First-principles data

With PET-OMAD-S (machine-learned potential), we obtain for B$_5$N$_3$PAs (space group Imm2, #44) ([001]–[100] shear strain: +2.25%) a lowest optical phonon at the zone centre (negative if imaginary) of 162.6 cm⁻¹.
With r²SCAN, we obtain for antiperovskite La3InO (space group Pm-3m) a lowest optical phonon at the zone centre (negative if imaginary) of 86.67 cm⁻¹.
Calculations on PtAu$_2$In (space group I$\bar{4}$m2, #119) with GGA-PBEsol yield a lowest optical phonon at the zone centre (negative if imaginary) of 64.10 cm⁻¹, a resistivity from phonons at 300 K (in the basal plane) of 12.63 μΩ cm, a resistivity from phonons at 300 K (along c) of 6.877 μΩ cm, an electron-phonon coupling constant λ of 0.353 and an electrons' mean free path at 300 K of 12.30 nm.
Calculations on Mg$_5$SSe$_4$ (space group I4/mmm, #139) with r²SCAN yield a lowest optical phonon at the zone centre (negative if imaginary) of 68.47 cm⁻¹.